Computed values

a single Ge-for-Co substitution 0.9 Å under the mixed Co–Si termination of CoSi(100) (Ge shifts off the site during geometry optimization) was studied in RPBE on rescaled rev-vdW-DF2 geometries (remark: the same calculation in rev-vdW-DF2 missed its lab check on pure metals), where its E_segr from a like site at 4.3 Å depth to this site (negative if exothermic) equals -2.75 eV.